Formula & Symmetry & System & Theory & Remark & Net p spin on the atom (in its PAW sphere) [electrons] \\
\hline
monoclinic HfO2 & P21/c & Mg on Hf's site next to interstitial H, charge 0, spin 1/2, about C1 symmetry, nucleus: O with 1 H at 1.69 Å, 2 Hf at 2.06 to 2.10 Å and 1 Mg at 2.11 Å, 2.7 Å from the atom with the most spin & DFT-HSE06 & this charge is never the stable one & 0.030 \\
α-quartz silicon(IV) oxide & - & magnesium-fluorine pair (Mg_Si–F_O), charge 0, spin 1/2, about C1 symmetry, nucleus: O with 2 Si at 1.60 to 1.62 Å, 2.56 Å from the atom with the most spin & DFT-HSE06 & HSE06, which gave the structure, may spread the hole too far & 0.034 \\
alpha-aluminium oxide & - & magnesium-on-aluminum substitution (Mg_Al), charge +1, spin 1, about C1 symmetry, nucleus: O with 4 Al at 1.88 to 2.04 Å, 6.87 Å from the atom with the most spin & DFT-HSE06 & - & 0.159 \\